Calculated properties

Task: estimate the DFT (r2SCAN) result for Cu9Al (Pmma).
Answer: formation energy from the elements -0.06 eV per atom

Task: estimate the r²SCAN+rVV10 result for the (0001) facet of La₂CBr₂ (P-3m1) (against: TiO2).
Answer: semilocal ionization energy 5.57 eV and depth of the conduction band minimum below the vacuum level in semilocal DFT 4.98 eV